Calculated properties

magnesium cadmium telluride Mg3CdTe4 in P-43m, #215, Hf_Mg, ordered alloy by r2SCAN+rVV10 with HSE06 band edges → maximum stable charge state, q_max 2 e, lower end of the stable charge-state range -1 e
2H-MoTe2, Ir_Mo by HSE06 → maximum stable charge state, q_max 1 e, lower end of the stable charge-state range -1 e
2H-MoSe2, Ca_Mo by r2SCAN+rVV10 with HSE06 band edges (remark: a further charge may be stable) → maximum stable charge state, q_max 0.00 e, lower end of the stable charge-state range -2 e
C-type La2O3, P_La, substitutional site 8a, coordination number 6 with O ligands, mean bond length at the site 2.45 Å by DD-RSH-CAM (remark: a further charge may be stable) → maximum stable charge state, q_max 2 e, lower end of the stable charge-state range 0.00 e